Compound, Functional, ∂E_g/∂p [meV/GPa], Calculated hydrostatic deformation potential of the gap (dE_g/dlnV) [eV], "Calculated direct band gap deformation potential ∂E_g,dir/∂ln V [eV]", Bulk modulus [GPa], experimental value
21H-silicon carbide, r2SCAN, -1.7, 0.38, 0.12, 228, "SiC (3C, F-43m): pressure slope of the gap -3.4 meV/GPa (from re-analysis of measured pressure data); SiC (phase not stated): bulk modulus 224 GPa"